Computed values

Q: What does BEEF-vdW give for ordered PbSnS0.5Se1.5 [Pmm2] ([010] axis strained uniaxially by -1.5%)?
A: The calculated smallest direct gap is 0.178 eV.